{"formula": "additional titanium atom in the amorphous W50Si20N30 matrix", "case": "inserted into the largest voids, then relaxed, average over sites", "xc": "RPBE on r2SCAN geometries", "remark": "the same calculation in r2SCAN missed its lab check; a learned potential made the glass; other atoms move most in some hops; the glass settled further at some sites; single hops understate the barrier to diffusion", "barrier of the easiest single hop [eV]": 1.62, "solution energy at the easiest hop's saddle (against bulk Ti) [eV]": 0.46}
{"formula": "an extra Ge atom in amorphous Hf41Si11N48", "case": "relaxed from the largest voids, mean over sites", "xc": "PBEsol on r2SCAN geometries", "remark": "the same calculation in r2SCAN missed its lab check; a learned potential made the glass; single hops understate the barrier to diffusion", "barrier of the easiest single hop [eV]": 0.87, "solution energy at the easiest hop's saddle (against bulk Ge) [eV]": 1.57}
{"formula": "additional germanium atom in the amorphous NbN matrix", "case": "inserted into the largest voids, then relaxed, average over sites", "xc": "PBEsol on r2SCAN geometries", "remark": "the same calculation in r2SCAN missed its lab check; a learned potential made the glass; the glass settled further at some sites; single hops understate the barrier to diffusion", "barrier of the easiest single hop [eV]": 2.05, "solution energy at the easiest hop's saddle (against bulk Ge) [eV]": 2.86}
{"formula": "additional lithium atom in the amorphous TaB2 matrix", "case": "inserted into the largest voids, then relaxed, average over sites", "xc": "RPBE on r2SCAN geometries", "remark": "the same calculation in r2SCAN missed its lab check; a learned potential made the glass; other atoms move most in some hops; the glass settled further at some sites; single hops understate the barrier to diffusion", "barrier of the easiest single hop [eV]": 2.23, "solution energy at the easiest hop's saddle (against bulk Li) [eV]": 2.15}
{"formula": "an extra Nb atom in amorphous Mo2C", "case": "relaxed from the largest voids, mean over sites", "xc": "RPBE on r2SCAN geometries", "remark": "the same calculation in r2SCAN missed its lab check; a learned potential made the glass; single hops understate the barrier to diffusion", "barrier of the easiest single hop [eV]": 2.49, "solution energy at the easiest hop's saddle (against bulk Nb) [eV]": 3.02}
{"formula": "additional beryllium atom in the amorphous Zr41Si11N48 matrix", "case": "inserted into the largest voids, then relaxed, average over sites", "xc": "RPBE on r2SCAN geometries", "remark": "the same calculation in r2SCAN missed its lab check; a learned potential made the glass; the glass settled further at some sites; single hops understate the barrier to diffusion", "barrier of the easiest single hop [eV]": 1.07, "solution energy at the easiest hop's saddle (against bulk Be) [eV]": 0.92}
{"formula": "additional boron atom in the amorphous Ru80P20 matrix", "case": "inserted into the largest voids, then relaxed, average over sites", "xc": "RPBE on r2SCAN geometries", "remark": "the same calculation in r2SCAN missed its lab check; a learned potential made the glass; some hops end in hardly any well; single hops understate the barrier to diffusion", "barrier of the easiest single hop [eV]": 0.92}